Calculations on MnPd5 (space group Amm2) (-0.75% [100] uniaxial strain) with hybrid DFT (HSE06) yield a density of electronic states g(E) within roughly 0.4 eV on either side of the Fermi level of 0.719 states/eV per atom and a spin polarization near the Fermi level of -22.87 %.

Calculations on AgSbH6 (space group I4/mmm) with hybrid DFT (HSE06) yield a density of electronic states g(E) within roughly 0.4 eV on either side of the Fermi level of 0.103 states/eV per atom.

With TM, we obtain for Ag3PtCu2Al10 (space group Amm2) a density of electronic states g(E) within roughly 0.4 eV on either side of the Fermi level of 0.365 states/eV per atom.

With mBEEF, we obtain for Mn5Fe2Pt7 (space group P4/mmm) (remark: not the ground state) a density of electronic states g(E) within roughly 0.4 eV on either side of the Fermi level of 0.515 states/eV per atom, a spin polarization near the Fermi level of -41.62 % and a maximum site-projected spin moment of 4.105 μB.

Calculations on FeRh2Ge (space group I4/mmm) (collinear up-up-down state) with PBEsol+SOC yield a density of electronic states g(E) within roughly 0.4 eV on either side of the Fermi level of 0.923 states/eV per atom, a maximum site-projected spin moment of 2.976 μB, a highest atom-resolved orbital moment m_L in absolute value of 0.071 μB and an energy relative to the FM-initialized state of 61.59 meV per Fe atom.

Calculations on C10H6Br2AgI4N2 (space group P-1) with HSE06+D3(BJ) (remark: doubtful: a missing or small moment may come from starting with too little spin, or none) yield a density of electronic states g(E) within roughly 0.4 eV on either side of the Fermi level of 0.112 states/eV per atom.

Calculations on SrPt4O8 (space group R-3m) with WC (remark: doubtful: the cells may be in different spin or electronic states, so their differences needn't come from the stated change) yield a density of electronic states g(E) within roughly 0.4 eV on either side of the Fermi level of 0.693 states/eV per atom.

With DFT (LDA), we obtain for ordered TiP0.25Sb0.625As0.125 (space group Fmm2) a density of electronic states g(E) within roughly 0.4 eV on either side of the Fermi level of 0.772 states/eV per atom.